Calculated properties

We ran r2SCAN on Ho<sub>3</sub>Pt (No. 62) (remark: 4f moments left out; the magnetic order is undecided) and found that its net magnetization is 0.11 μ_B/atom.
When TiNb<sub>4</sub>In (No. 65) is calculated with r2SCAN (remark: the magnetic order is undecided), the net magnetization is 0.00 μ_B/atom.
We ran r2SCAN on KBa<sub>8</sub>Pt<sub>4</sub> (No. 12) (remark: the magnetic order is undecided) and found that its net magnetization is 0.03 μ_B/atom.
When Na3Nb4O12 (P1) is calculated with r2SCAN (remark: the magnetic order is undecided), the net magnetization is 0.05 μ_B/atom.
We ran r2SCAN on Ca<sub>3</sub>CdO<sub>4</sub> (No. 221) and found that its net magnetization is 0.00 μ_B/atom.
We ran r2SCAN on In<sub>3</sub>GaO<sub>6</sub> (No. 146) and found that its net magnetization is 0.00 μ_B/atom.
When NdSb<sub>3</sub>Te<sub>6</sub> (No. 11) is calculated with HSE06+D3 (remark: 4f moments left out), the net magnetization is 0.00 μ_B/atom.
We ran HSE06 on YGa<sub>3</sub>N<sub>4</sub> (No. 8) and found that its net magnetization is 0.00 μ_B/atom.
When Rh2SnAs (P-6m2) is calculated with r2SCAN, the net magnetization is 0.00 μ_B/atom.
We ran r2SCAN on ScHf3N2 (P-3m1) and found that its net magnetization is 0.00 μ_B/atom.
When Hf<sub>5</sub>Sb<sub>4</sub> (No. 193) is calculated with r2SCAN, the net magnetization is 0.00 μ_B/atom.
We ran r2SCAN+rVV10 on Cs<sub>2</sub>PtS<sub>2</sub> (No. 71) and found that its net magnetization is 0.00 μ_B/atom.
We ran r2SCANh on Ag<sub>2</sub>BeSiS<sub>4</sub> (No. 82) and found that its net magnetization is 0.00 μ_B/atom.
When rock-salt PrN (No. 225) is calculated with r2SCAN+rVV10 (remark: 4f moments left out), the net magnetization is 0.00 μ_B/atom.
We ran PBE0 on CaZnF4 (I41/a) and found that its net magnetization is 0.00 μ_B/atom.
When Sc<sub>4</sub>ZrN<sub>4</sub> (No. 12) is calculated with r2SCAN, the net magnetization is 0.00 μ_B/atom.
We ran HSE06+D3 on CsBrF6 (R-3) and found that its net magnetization is 0.00 μ_B/atom.
When BaPbHf<sub>2</sub>O<sub>6</sub> (No. 44) is calculated with HSE06, the net magnetization is 0.00 μ_B/atom.
We ran PBEsol on Ti3GaO (Pm-3m) (remark: the magnetic order is undecided) and found that its net magnetization is 0.21 μ_B/atom.
We ran r2SCAN on Y<sub>3</sub>CTe (No. 63) (remark: the magnetic order is undecided) and found that its net magnetization is 0.11 μ_B/atom.
We ran r2SCAN+rVV10 on Bi<sub>2</sub>Ge<sub>3</sub>S<sub>6</sub> (No. 160) and found that its net magnetization is 0.00 μ_B/atom.
We ran r2SCAN on YMg<sub>3</sub>Rh (No. 63) and found that its net magnetization is 0.00 μ_B/atom.
When Zn<sub>2</sub>Ge<sub>3</sub>O<sub>8</sub> (No. 12) is calculated with r2SCAN, the net magnetization is 0.00 μ_B/atom.
We ran r2SCAN on Zr<sub>4</sub>SiN<sub>2</sub> (No. 63) and found that its net magnetization is 0.00 μ_B/atom.